At the PET-MAD-S 1.6 (machine-learned potential) level, trigonal Ti₃TaZn₂C₂ in #156 (remark: without LO-TO splitting) shows a highest Γ-point phonon frequency of 668 cm⁻¹.
At the PBEsol level, rhombohedral LiCa₂AgCl₆ in #146 ((0001) biaxial strain, ε∥ = +2%, ε⊥ = 0) (remark: doubtful) shows a hole conductivity effective mass (directional harmonic mean) of 3.497 m_e.
According to TPSS, cubic Co₂Si in #225 has an electronic density of states near the Fermi level (within about 0.2 eV) of 1.408 states/eV per atom, a Fermi-surface average of vF of 3.087 10⁵ m/s, a spin polarization near the Fermi level of -29.73 % and a largest local spin magnetic moment μ_spin of 0.188 μB.
According to MS-B86bl, hexagonal V₂MoSe₆ in #187 has a largest local spin magnetic moment μ_spin of 1.094 μB.
According to HSE06, Ge2Sn2TeSSe2 in Cm has a computed smallest valence-to-conduction band gap at the same k-point of 0.966 eV.
According to PBEsol+U+SOC, cubic La₆YSe₈ in #225 has an electronic density of states near the Fermi level (within about 0.4 eV) of 0.496 states/eV per atom.
At the GW (G₀W₀@r²SCAN) level, triclinic CuAg₃Hg₂Si₂S₈ in #1 (0.5 GPa) shows a computed smallest valence-to-conduction band gap at the same k-point of 1.328 eV.
At the MACE-MPA-0 (machine-learned potential) level, monoclinic Sc₄Co₂Sn₅ in #12 shows a ΔEf of -0.49 eV atom⁻¹.
At the BLYP level, hexagonal MgCdZnTe₃ in #186 shows a V/N of 34.8 A^3/atom.
At the PBEsol+DMFT level, cubic Pd₇Pb in #225 (lattice parameters set to Ag₇Pb values) shows a largest lasting magnetic moment of any d shell in the paramagnetic regime of 0.110 μB, a largest instantaneous d-shell moment m_inst of 0.710 μB and a quasiparticle mass renormalization of 1.180.
At the HSE06 level, tetragonal Na₅InF₈ in #82 shows a V/N of 11.8 A^3/atom.
At the SevenNet-l3i5 (machine-learned potential) level, hexagonal CoNiAg₂ in #187 shows a V/N of 14.7 A^3/atom.
At the MACE-MPA-0+D3(BJ) (machine-learned potential) level, rhombohedral InGa₃Al₄P₈ in #160 shows a Hill shear modulus of 39.78 GPa, a modulus of elasticity (Hill average) of 103.9 GPa, an elastic tensor component C11 of 155.2 GPa, an elastic tensor component C12 of 64.69 GPa, an elastic tensor component C13 of 51.03 GPa and an elastic tensor component C33 of 161.6 GPa.
According to PET-OMat-S (machine-learned potential), orthorhombic PuPd in #62 has a Hill shear modulus of 15.88 GPa, a modulus of elasticity (Hill average) of 44.39 GPa, a Poisson's ratio (Voigt–Reuss–Hill average) of 0.397, an isotropic aggregate VP of 2.716 km s⁻¹, a transverse wave speed cT in a polycrystalline solid of 1.121 km s⁻¹ and a Debye temperature derived from elastic moduli of 132.8 K.
According to HSE06, orthorhombic Nb₃CrN₃ in #71 (remark: doubtful: it includes the strain energy of another functional's geometry) has a ΔEf of -0.88 eV atom⁻¹.
At the LDA level, Li7Au2 in P-31m shows a ΔEf of -0.28 eV atom⁻¹.